LAK on r²SCAN geometries gives a Ga atom (with a share of the trapped electrons; neighbours O at 1.86, 1.89 and 1.91 Å; nearest metal Ga at 2.53 Å; 1.38 Å from the defect) at an O vacancy (charge 0; the missing O was bonded to 2 Ga and 1 Zn; nearest metals Ga at 1.4 Å, Ga at 1.5 Å, Zn at 2.8 Å, In at 2.9 Å and In at 3.4 Å) in InGaZnO4 (amorphous) (remark: such values missed their lab check; a learned potential made the glass; includes a lasting rearrangement of the glass) a gallium-71 quadrupolar coupling C_Q of -17.8 MHz and an asymmetry parameter η of the electric field gradient tensor of 0.44.
LAK on r²SCAN geometries gives a Ga atom (bonded to 6 O; 3.94 Å from the defect) at interstitial H (charge -1; as H on metal; nearest metals Ga at 1.7 Å, Ga at 1.8 Å, Ga at 2.6 Å, Ga at 3.2 Å and Ga at 3.4 Å) in amorphous Ga2O3 (remark: such values missed their lab check; a learned potential made the glass; usually not the lowest form at this charge) a gallium-71 quadrupolar coupling C_Q of 11.6 MHz.